First-principles data

NH4FeBr3 (P1); r2SCAN+U+rVV10; mean atoms-in-molecules (AIM) charge on N -1.14 e; mean atoms-in-molecules (AIM) charge on H 0.49 e; mean atoms-in-molecules (AIM) charge on Fe 1.23 e; mean atoms-in-molecules (AIM) charge on Br -0.68 e
Sr3Cu8Sn4 (P63mc); r2SCAN meta-GGA; mean atoms-in-molecules (AIM) charge on Sr 1.33 e; mean atoms-in-molecules (AIM) charge on Cu -0.24 e; mean atoms-in-molecules (AIM) charge on Sn -0.51 e
W6Co6C (Fd-3m); r2SCAN meta-GGA; mean atoms-in-molecules (AIM) charge on W 0.56 e; mean atoms-in-molecules (AIM) charge on Co -0.27 e; mean atoms-in-molecules (AIM) charge on C -1.76 e
keatite (SiO2) (P43212); r2SCAN meta-GGA; mean atoms-in-molecules (AIM) charge on Si 3.37 e; mean atoms-in-molecules (AIM) charge on O -1.69 e
LaFeGe3 (Cmmm); r2SCAN meta-GGA; mean atoms-in-molecules (AIM) charge on La 1.49 e; mean atoms-in-molecules (AIM) charge on Fe -0.03 e; mean atoms-in-molecules (AIM) charge on Ge -0.49 e
C5H13N3O3 (P-1); r2SCAN+rVV10; mean atoms-in-molecules (AIM) charge on C 0.28 e; mean atoms-in-molecules (AIM) charge on H 0.17 e; mean atoms-in-molecules (AIM) charge on O -0.58 e; mean atoms-in-molecules (AIM) charge on N -0.60 e
RhPd2Pt5 (Fmmm); r2SCAN meta-GGA; mean atoms-in-molecules (AIM) charge on Rh 0.31 e; mean atoms-in-molecules (AIM) charge on Pd 0.12 e; mean atoms-in-molecules (AIM) charge on Pt -0.11 e
NiP2TeO8 (P-1); r2SCAN+U; mean atoms-in-molecules (AIM) charge on Ni 1.43 e; mean atoms-in-molecules (AIM) charge on P 3.87 e; mean atoms-in-molecules (AIM) charge on Te 2.57 e; mean atoms-in-molecules (AIM) charge on O -1.47 e
La5PtIn2 (Pbam); r2SCAN meta-GGA; mean atoms-in-molecules (AIM) charge on La 1.15 e; mean atoms-in-molecules (AIM) charge on Pt -2.21 e; mean atoms-in-molecules (AIM) charge on In -1.78 e
Cs2Zn5(HPO4)6·4H2O (P-1); r2SCAN+rVV10; mean atoms-in-molecules (AIM) charge on Cs 0.92 e; mean atoms-in-molecules (AIM) charge on Zn 1.42 e; mean atoms-in-molecules (AIM) charge on H 0.64 e; mean atoms-in-molecules (AIM) charge on P 3.88 e; mean atoms-in-molecules (AIM) charge on O -1.47 e
Nb3Ni2 (I4/mmm); r2SCAN meta-GGA; mean atoms-in-molecules (AIM) charge on Nb 0.43 e; mean atoms-in-molecules (AIM) charge on Ni -0.65 e
Ca8Ga2Al (C2/m); r2SCAN meta-GGA; mean atoms-in-molecules (AIM) charge on Ca 1.18 e; mean atoms-in-molecules (AIM) charge on Ga -3.07 e; mean atoms-in-molecules (AIM) charge on Al -3.30 e
ZrCuIn (P63mc); r2SCAN meta-GGA; mean atoms-in-molecules (AIM) charge on Zr 1.43 e; mean atoms-in-molecules (AIM) charge on Cu -0.82 e; mean atoms-in-molecules (AIM) charge on In -0.61 e
Ca2Mg6Zn (C2/m); r2SCAN meta-GGA; mean atoms-in-molecules (AIM) charge on Ca 1.28 e; mean atoms-in-molecules (AIM) charge on Mg 0.04 e; mean atoms-in-molecules (AIM) charge on Zn -2.82 e
Ag3Sn (Imm2); r2SCAN meta-GGA; mean atoms-in-molecules (AIM) charge on Ag -0.08 e; mean atoms-in-molecules (AIM) charge on Sn 0.24 e
Ba2Mg3Ga (R-3m); r2SCAN meta-GGA; mean atoms-in-molecules (AIM) charge on Ba 0.94 e; mean atoms-in-molecules (AIM) charge on Mg -0.03 e; mean atoms-in-molecules (AIM) charge on Ga -1.81 e